a-SiO2 (4.1 OH/nm²), surface O atom (bonded to Si, and to B of the adsorbate; 0.8 Å below the adsorbate-free surface's top heavy atom; one of 2 alike) beside the adsorbed product of the step O-H* + O-BCl2* → (O)2BCl* + HCl (earlier: BCl3 binds at O-H and loses Cl as HCl), adsorbate coverage of 0.69 per nm²; PBEsol ΔSCF on r2SCAN+rVV10 geometries (remark: its lab check passed, but had no case like this; one small patch, and a learned potential made the glass; the surface is metastable, as it has a lower form; the product may have lower forms); core-level O 1s binding energy (from the vacuum level of the adsorbate-free surface, calibrated to one measured line): 538.42 eV; core-level O 1s binding-energy shift (relative to the substrate's own line): 0.26 eV